{"formula": "SnPbBe2SeTe3", "sg": "Pm", "xc": "SevenNet-l3i5 (machine-learned potential)", "min. optical phonon freq. at Γ (imag. as negative) [cm⁻¹]": 23.87}
{"formula": "Cd2MgS2Te", "sg": "Imm2", "xc": "r2SCAN", "min. optical phonon freq. at Γ (imag. as negative) [cm⁻¹]": 44.83, "average κL at room temperature [W/m·K]": 6.247, "lattice thermal conductivity (κxx + κyy + κzz)/3 at room temperature with one isotope per element [W/m·K]": 6.433}
{"formula": "RhAg4", "sg": "I4/m", "case": "-2.4% [001] uniaxial strain", "xc": "PET-OMat-S (machine-learned potential)", "min. optical phonon freq. at Γ (imag. as negative) [cm⁻¹]": 102.1}
{"formula": "InGa5P6", "sg": "P3m1", "xc": "r2SCAN", "min. optical phonon freq. at Γ (imag. as negative) [cm⁻¹]": 45.22, "average κL at room temperature [W/m·K]": 50.02, "300 K lattice thermal conductivity (LTC) transverse to the c axis [W/m·K]": 58.51, "lattice thermal conductivity (κxx + κyy + κzz)/3 at room temperature with one isotope per element [W/m·K]": 52.89}
{"formula": "NiAlGe", "sg": "F-43m", "case": "at 16 GPa", "xc": "AM05", "min. optical phonon freq. at Γ (imag. as negative) [cm⁻¹]": 258.5}
{"formula": "Cu2SnCl6", "sg": "R-3", "xc": "HSE06+D3", "min. optical phonon freq. at Γ (imag. as negative) [cm⁻¹]": 59.49}
{"formula": "MnAl12", "sg": "Im-3", "xc": "r2SCAN", "min. optical phonon freq. at Γ (imag. as negative) [cm⁻¹]": 172.7}
{"formula": "LaYSn2", "sg": "P4/mmm", "xc": "PBEsol", "min. optical phonon freq. at Γ (imag. as negative) [cm⁻¹]": 64.68}
{"formula": "CoSi", "sg": "Pnma", "case": "+1% uniaxial strain along [010], other dimensions held", "xc": "GFN1-xTB (tight binding)", "remark": "doubtful: it relaxed to a cell whose proportions differ from the given one's by over 8%", "min. optical phonon freq. at Γ (imag. as negative) [cm⁻¹]": 116.5}
{"formula": "RuRh4Ti5", "sg": "P4/mmm", "xc": "PET-OMat-S (machine-learned potential)", "min. optical phonon freq. at Γ (imag. as negative) [cm⁻¹]": 56.30}
{"formula": "In5N3As2", "sg": "C2", "xc": "PET-OMAD-S (machine-learned potential)", "min. optical phonon freq. at Γ (imag. as negative) [cm⁻¹]": 69.76}
{"formula": "Ta2NbWAg2", "sg": "Cmmm", "xc": "PBEsol", "min. optical phonon freq. at Γ (imag. as negative) [cm⁻¹]": 34.30}
{"formula": "boron nitride (BN)", "sg": "Fmm2", "case": "under +6.75% shear between [001] and [100]", "xc": "LDA", "min. optical phonon freq. at Γ (imag. as negative) [cm⁻¹]": 759.5}
{"formula": "LiAlC", "sg": "F-43m", "xc": "WC", "min. optical phonon freq. at Γ (imag. as negative) [cm⁻¹]": 525.2}
{"formula": "CaNiSn3", "sg": "I4mm", "xc": "PBEsol", "min. optical phonon freq. at Γ (imag. as negative) [cm⁻¹]": 61.90, "phonon resistivity ρph perpendicular to c at room temperature [μΩ cm]": 22.66, "c-axis electron-phonon resistivity at room temperature [μΩ cm]": 28.59, "electron-phonon coupling strength λ": 0.377, "electronic MFP λe (T = 300 K) [nm]": 8.589}
{"formula": "wurtzite boron phosphide", "case": "(11-20) biaxial strain, ε = +0.75%", "xc": "PET-OMAD-S (machine-learned potential)", "min. optical phonon freq. at Γ (imag. as negative) [cm⁻¹]": 192.2}
{"formula": "In4AlSb5", "sg": "R3m", "xc": "MACE-MPA-0 (machine-learned potential)", "min. optical phonon freq. at Γ (imag. as negative) [cm⁻¹]": 25.31}
{"formula": "MgInAlTe4", "sg": "I-4", "case": "+2% [100] uniaxial strain, lateral dimensions fixed", "xc": "r2SCAN", "min. optical phonon freq. at Γ (imag. as negative) [cm⁻¹]": 56.04, "orientationally averaged electronic relative permittivity εr,∞": 6.800, "static refractive index n(0) averaged over directions": 2.608}
{"formula": "Ag2CdSiSeTe3", "sg": "Cm", "xc": "r2SCAN", "min. optical phonon freq. at Γ (imag. as negative) [cm⁻¹]": 27.73}
{"formula": "ZnLa2", "sg": "Cmcm", "xc": "HSE06", "min. optical phonon freq. at Γ (imag. as negative) [cm⁻¹]": 32.54}
{"formula": "SrSnSSe", "sg": "Pmm2", "xc": "PET-OMat-S (machine-learned potential)", "min. optical phonon freq. at Γ (imag. as negative) [cm⁻¹]": -51.20}
{"formula": "CaAsN", "sg": "P21/m", "xc": "PET-OMAD-S (machine-learned potential)", "min. optical phonon freq. at Γ (imag. as negative) [cm⁻¹]": 86.64}
{"formula": "BeCd2Hg2Se5", "sg": "I-4m2", "xc": "PBEsol", "min. optical phonon freq. at Γ (imag. as negative) [cm⁻¹]": 13.78}
{"formula": "SrYCuS3", "sg": "Cmcm", "xc": "PBEsol", "min. optical phonon freq. at Γ (imag. as negative) [cm⁻¹]": 59.84}